First-principles data

Crystal & Case & Functional & Remark & Maxwellian-averaged ionization rate coefficient at an electron temperature of 2 eV [m³/s] & Maxwellian-averaged ionization rate coefficient at an electron temperature of 3 eV [m³/s] & Maxwellian-averaged ionization rate coefficient at an electron temperature of 5 eV [m³/s] & Maxwellian-averaged ionization rate coefficient at an electron temperature of 10 eV [m³/s] \\
\hline
gaseous La(tBu)Cl2 & name: (tert-butyl)dichlorolanthanum & binary-encounter-Bethe (BEB) theory on Hartree-Fock orbitals with an ωB97M-V threshold & not checked against measurements; Hartree-Fock's electronic state may differ from DFT's & 8.4e-16 & 5.7e-15 & 3.3e-14 & 1.6e-13 \\
gaseous GeClI2 & name: chlorodiiodogermyl radical & binary-encounter-Bethe (BEB) theory on Hartree-Fock orbitals with an ωB97M-V threshold & not checked against measurements & 6.9e-16 & 5.2e-15 & 3.1e-14 & 1.4e-13 \\
gaseous WI5 & name: tungsten pentaiodide & binary-encounter-Bethe (BEB) theory on Hartree-Fock orbitals with an ωB97M-V threshold & not checked against measurements; its ionization threshold is unsure; Hartree-Fock's electronic state may differ from DFT's & 1.6e-15 & 1.1e-14 & 6.1e-14 & 2.6e-13 \\
gaseous ZrO(OH) & name: hydroxooxozirconium & binary-encounter-Bethe (BEB) theory on Hartree-Fock orbitals with an ωB97M-V threshold & not checked against measurements; Hartree-Fock's electronic state may differ from DFT's & 9.7e-16 & 4.3e-15 & 1.8e-14 & 6.7e-14 \\
gaseous SnCl2(NH2)2 & name: diamidodichlorotin & binary-encounter-Bethe (BEB) theory on Hartree-Fock orbitals with an ωB97M-V threshold & not checked against measurements & 2.3e-16 & 2.3e-15 & 1.7e-14 & 9.4e-14 \\
gaseous Ti(SiH3)Cl3 & name: trichloro(silyl)titanium & binary-encounter-Bethe (BEB) theory on Hartree-Fock orbitals with an ωB97M-V threshold & not checked against measurements; Hartree-Fock's electronic state may differ from DFT's & 2.5e-16 & 2.5e-15 & 1.9e-14 & 1.1e-13 \\
gaseous CH3CO & name: acetyl radical & binary-encounter-Bethe (BEB) theory on Hartree-Fock orbitals with an ωB97M-V threshold & not checked against measurements & 1.4e-16 & 9.1e-16 & 5.7e-15 & 3.3e-14 \\
gaseous MnBr3 & name: manganese tribromide & binary-encounter-Bethe (BEB) theory on Hartree-Fock orbitals with an ωB97M-V threshold & not checked against measurements; its ionization threshold is unsure; Hartree-Fock's electronic state may differ from DFT's & 4.1e-16 & 3.5e-15 & 2.2e-14 & 1.1e-13 \\